We ran mBJ on rhombohedral H$_2$TiTeO$_6$ (#148) and found that its CBM effective mass is 1.26 m_e.
We ran PET-OMAD-S (machine-learned potential) on Mo2Co (Fm-3m) (at 16 GPa) and found that its volume per atom is 14.3 Å³/atom.
We ran DFT (PBE) on orthorhombic RuNiAg (#42) and found that its enthalpy of formation is 0.44 eV atom⁻¹.
We ran DFT-LDA on orthorhombic Pb$_2$ZrHfO$_6$ (#25) (remark: doubtful: it includes the strain energy of another functional's geometry) and found that its enthalpy of formation is -2.92 eV atom⁻¹.
When hcp Pt (P63/mmc) (+4.5% biaxial strain in the (0001) plane) is calculated with DFT (PBEsol), the cell parameter a is 2.850 Å, the length of lattice vector c is 4.421 Å, the density ρ is 20.83 g/cm³, the mean nearest-neighbour distance is 2.756 Å, the shortest Pt–neighbor distance in the first coordination shell is 2.756 Å and the largest Pt–ligand distance in the first coordination shell is 2.850 Å. Experiment gives unstrained Pt (Fm-3m) a density of 21.4 g/cm³ (at STP).
When monoclinic NbWSi$_4$ (#12) (-2% (001) biaxial strain) is calculated with DFT (PBEsol), the N(E) within ~0.2 eV of E$_F$ is 0.269 states/eV per atom, the E(ε) − E(0) is 15.93 meV per atom and the average in-plane stress (σ$_{xx}$ + σ$_{yy}$)/2 (tensile > 0) is -9.184 GPa.
When trigonal NbMoS$_4$ (#164) is calculated with r2SCAN+D3(BJ) (remark: doubtful: the average over energy may be far from the value at the Fermi level itself, and can even change the other way), the N(E) within ~0.4 eV of E$_F$ is 0.341 states/eV per atom.
When hexagonal Sc$_2$SSe$_2$ (#187) is calculated with MACE-MPA-0 (machine-learned potential), the lowest ω$_{opt}$(Γ) (< 0 if imaginary) is -71.55 1/cm.
When tetragonal SrCaRu$_2$O$_6$ (#123) (at 8 GPa) is calculated with DFT-LDA (remark: doubtful), the N(E) within ~0.2 eV of E$_F$ is 0.865 states/eV per atom and the largest atomic spin magnetic moment is 0.412 μ_B.
When ScCu2InO4 (C2/m) (-4.5% biaxial strain in the (010) plane) is calculated with DFT (PBEsol), the volume per atom is 12.6 Å³/atom.
When HfZr4O10 (I4/m) (-1.5% biaxial strain in the (001) plane) is calculated with DFT (PBEsol), the calculated smallest direct gap is 3.621 eV.
When rhombohedral GaBAsSb (#160) is calculated with PET-OMAD-S (machine-learned potential), the elastic tensor component C$_{44}$ is 41.89 GPa, the Poisson's ratio (Voigt–Reuss–Hill average) is 0.245, the H$_V$ (empirical estimate) is 7.338 GPa, the polycrystalline P-wave velocity is 5.024 km s⁻¹, the polycrystalline transverse sound velocity is 2.920 km s⁻¹ and the Debye temperature (elastic) is 354.2 K.